Calculations on [Zr(OH)2(H2O)6]²⁺ + C9H7NO = [Zr(C9H6NO)(OH)(H2O)4]²⁺ + 3 H2O (aqueous) (ligand, in any protonation state: 8-hydroxyquinolinate) with ωB97M-V/SMD//B3LYP-D4 with no outer waters (remark: not checked against measurements, and ωB97M-V/SMD's mean absolute error on binding constants is 9.3 log units) yield a log10 equilibrium constant (25 °C) of 7.5 and a standard reaction Gibbs energy at 25 °C of -42.6 kJ/mol.